Simulation summary

Formula, System, Theory, Remark, Decadic logarithm of the uptake rate ratio r(Cu(111))/r(SiO2) at 150 °C, Decadic logarithm of the uptake rate ratio r(Cu(111))/r(SiO2) at 250 °C, Decadic logarithm of the uptake rate ratio r(Cu(111))/r(SiO2) at 350 °C
clean copper (111) versus OH-terminated amorphous SiO2 (4.1 OH/nm²), "initial uptake of tetrakis(dimethylamido)hafnium after the inhibitor benzotriazole (100 Pa; a full layer wherever it stays), precursor at 10 Pa", transition-state theory on rev-vdW-DF2//r²SCAN+rVV10 (no better than guessing on published processes), "this method missed its lab check on sticking probabilities; first steps on ideal surfaces, not a film's selectivity; one patch of a glass that a learned potential made; the slab has a lower form; this approach missed its lab check on selectivity; uptake on Cu(111) is rough; uptake on SiO2 may be too low", -37.3, -30.3, -25.5